Simulation summary

1. ThMn12 in I-4m2: r2SCAN (remark: metallic, and in good metals electrons carry most of the heat) bulk over shear modulus 1.20, longitudinal sound speed 4.52 km/s, transverse sound speed 2.84 km/s, mean sound speed 3.13 km/s, Debye temperature 367 K, minimum lattice thermal conductivity 0.88 W/(m K)
2. Hf4 W1 Zn3 in P4/mmm, #123: r2SCAN (remark: metallic, and in good metals electrons carry most of the heat) bulk over shear modulus 2.09, longitudinal sound speed 4.16 km/s, transverse sound speed 2.25 km/s, mean sound speed 2.51 km/s, Debye temperature 285 K, minimum lattice thermal conductivity 0.70 W/(m K)
3. B2 Br15 Tb10 in P-1, #2: r²SCAN+rVV10 (remark: metallic, and in good metals electrons carry most of the heat) bulk over shear modulus 1.57, longitudinal sound speed 3.13 km/s, transverse sound speed 1.84 km/s, mean sound speed 2.03 km/s, Debye temperature 200 K, minimum lattice thermal conductivity 0.41 W/(m K)
4. Ag4 Al8 La1 in I4/mmm, #139: r2SCAN (remark: metallic, and in good metals electrons carry most of the heat) bulk over shear modulus 1.92, longitudinal sound speed 5.32 km/s, transverse sound speed 2.95 km/s, mean sound speed 3.28 km/s, Debye temperature 374 K, minimum lattice thermal conductivity 0.91 W/(m K)
5. Ge3 La2 Ni1 in P6/mmm, #191: r2SCAN (remark: metallic, and in good metals electrons carry most of the heat) bulk over shear modulus 1.45, longitudinal sound speed 4.92 km/s, transverse sound speed 2.95 km/s, mean sound speed 3.26 km/s, Debye temperature 345 K, minimum lattice thermal conductivity 0.76 W/(m K)
6. Ba1 Mo6 S3 Te3 in P-6, #174: r²SCAN+rVV10 bulk over shear modulus 1.58, longitudinal sound speed 3.74 km/s, transverse sound speed 2.19 km/s, mean sound speed 2.43 km/s, Debye temperature 248 K, minimum lattice thermal conductivity 0.53 W/(m K)
7. Y8InSb3Te4 in R-3m: r²SCAN+rVV10 (remark: metallic, and in good metals electrons carry most of the heat) bulk over shear modulus 1.67, longitudinal sound speed 4.32 km/s, transverse sound speed 2.49 km/s, mean sound speed 2.77 km/s, Debye temperature 267 K, minimum lattice thermal conductivity 0.54 W/(m K)
8. apatite-type Ba<sub>5</sub>V<sub>3</sub>O<sub>12</sub>F: r2SCAN bulk over shear modulus 2.34, longitudinal sound speed 4.69 km/s, transverse sound speed 2.45 km/s, mean sound speed 2.74 km/s, Debye temperature 312 K, minimum lattice thermal conductivity 0.78 W/(m K)